When NaCaSeCl in #160 is calculated with DFT-PBEsol, the calculated E_g is 2.68 eV. We ran SevenNet-l3i5 (machine-learned potential) on LaTiRh2Zn in #119 and found that its Hill shear modulus is 19.40 GPa, its Young's modulus E in the Hill approximation is 55.35 GPa, its stiffness matrix element C11 is 146.8 GPa, its stiffness matrix element C12 is 112.4 GPa, its stiffness matrix element C13 is 114.5 GPa and its stiffness matrix element C33 is 154.7 GPa. We ran DFT-PBEsol on NaLiSn2Cl6 in R3 and found that its volume per atom is 26.1 Å^3/atom. We ran HSEsol on 2H-chromium disulfide (remark: doubtful: a missing or small moment may come from starting with too little spin, or none) and found that its calculated E_g is 0.91 eV. We ran PET-OMAD-S (machine-learned potential) on β-lead dioxide in #136 ((100) plane strained biaxially by -1.2%) and found that its lowest q = 0 optical phonon frequency ν_opt (minus sign if imaginary) is 83.72 cm⁻¹. We ran hybrid DFT (HSE06) on Hf2ZrMoSi2 in #42 and found that its average DOS within approximately ±0.2 eV of the Fermi level is 0.530 states/eV per atom. When BaCaMo2N2 in #115 is calculated with PET-MAD-S 1.6 (machine-learned potential), the bulk modulus K is 99 GPa. When KTlPbI4 in #8 is calculated with AM05, the volume per atom is 43.9 Å^3/atom. When AlSbO2 in #12 is calculated with DFT-PBEsol, the average DOS within approximately ±0.4 eV of the Fermi level is 0.153 states/eV per atom and the highest Γ-point phonon frequency of the simulation cell is 604.4 cm⁻¹. When Na3AuO in #221 is calculated with DFT-PBEsol, the lowest q = 0 optical phonon frequency ν_opt (minus sign if imaginary) is 81.73 cm⁻¹ and the signed birefringence (n_ε − n_ω) is 0.000. When NaLiBF5 in #15 is calculated with AM05 (remark: doubtful: it includes the strain energy of another functional's geometry), the E_mix (ref. Li2BF5 and Na2BF5, both I41/amd) is 0.046 meV per atom. We ran HSE06+D3(BJ) on ScSb3Se2Te4 in #160 and found that its calculated smallest valence-to-conduction band gap at the same k-point is 0.485 eV. We ran DFT-PBEsol on BaLaZn3In in P3m1 and found that its ΔE_f is -0.34 eV/atom. When NbCoMo4 in #35 (keeping the NbWMo4 lattice) is calculated with DFT-PBEsol, the net magnetization is 0.13 μ_B/atom. When KNbTe2 in P63/mmc is calculated with DFT (r2SCAN) (remark: without LO-TO splitting), the highest Γ-point phonon frequency is 255 cm⁻¹. We ran DFT-PBEsol on TiWIr6 in #123 and found that its ΔE_f is -0.57 eV/atom. When Ca2HgSSe2 in #36 is calculated with DFT-PBEsol, the bulk modulus K is 43 GPa. When Rh4Fe in #87 is calculated with DFT (r2SCAN) (remark: not the ground state), the volume per atom is 13.6 Å^3/atom. When Mo4ZnC2P in P-6m2 is calculated with r2SCAN+SOC, the calculated E_g is 0.00 eV. We ran PET-MAD-S 1.6 (machine-learned potential) on In2AlGaP2Sb2 in #8 ((010) plane strained biaxially by -1.6%) and found that its lowest q = 0 optical phonon frequency ν_opt (minus sign if imaginary) is 43.64 cm⁻¹. When Pb4ZnS3Se2 in #107 is calculated with hybrid DFT (HSE06), the calculated smallest valence-to-conduction band gap at the same k-point is 1.482 eV and the hole effective mass m_h* harmonically averaged over directions is 0.696 mₑ. We ran DFT-PBEsol on TiSiO4 (titanium orthosilicate) in #65 (remark: without LO-TO splitting) and found that its highest Γ-point phonon frequency is 849 cm⁻¹. We ran r2SCAN0 on LiCuSc2Se4 in #121 (applied [100]–[001] shear of +5.4%) and found that its calculated E_g is 3.48 eV. When CsBrF2 in #58 ((010) plane strained biaxially by +0.5%) is calculated with SevenNet-0 (machine-learned potential) (remark: doubtful: it relaxed to a cell whose proportions differ from the given one's by over 8%), the E_strained − E_unstrained is 0.089 meV per atom and the mean in-plane stress (negative in compression) is 0.097 GPa. We ran LAK on Zn2LaSi2 in #123 and found that its average DOS within approximately ±0.2 eV of the Fermi level is 0.263 states/eV per atom. We ran DFT (r2SCAN) on PdNi3Si4 in #38 ((100) plane strained biaxially by -2%) and found that its lattice constant a is 3.386 Å, its b-axis length is 6.029 Å, its cell length c is 9.321 Å, its volumetric mass density is 6.891 g/cm³, its mean nearest-neighbour distance is 2.297 Å and its distance from silicon to the closest atom in its first coordination shell is 2.279 Å. When KNa3Se2 in #115 is calculated with DFT (r2SCAN), the orientation-averaged phonon thermal conductivity at 300 K is 1.016 W m⁻¹ K⁻¹, the in-plane (⊥ c) lattice thermal conductivity at 300 K is 1.112 W m⁻¹ K⁻¹, the lattice thermal conductivity in the c direction at 300 K is 0.825 W m⁻¹ K⁻¹ and the average lattice thermal conductivity of the isotopically pure crystal at 300 K is 1.019 W m⁻¹ K⁻¹. We ran DFT-PBEsol on InAl3AsP3 in #38 and found that its lowest q = 0 optical phonon frequency ν_opt (minus sign if imaginary) is 53.01 cm⁻¹. When CuGaSnSe4 in #82 is calculated with DFT (r2SCAN), the volume per atom is 25.1 Å^3/atom. We ran BEEF-vdW on SnGeSi in C2/m (-0.8% biaxial strain in the (100) plane) and found that its average DOS within approximately ±0.2 eV of the Fermi level is 0.028 states/eV per atom, its E_strained − E_unstrained is 1.441 meV per atom and its mean in-plane stress (negative in compression) is -1.017 GPa. When MgSe2 in #166 ((0001) in-plane biaxial strain of +3.6%, no out-of-plane cell relaxation) is calculated with DFT (LDA) (remark: without LO-TO splitting), the highest Γ-point phonon frequency is 260 cm⁻¹. When dehydroxylated pyrophyllite (Al2Si4O11) in P-1 (+2.25% biaxial strain in the (001) plane) is calculated with r2SCAN+D3(BJ), the lowest q = 0 optical phonon frequency ν_opt (minus sign if imaginary) is 95.42 cm⁻¹.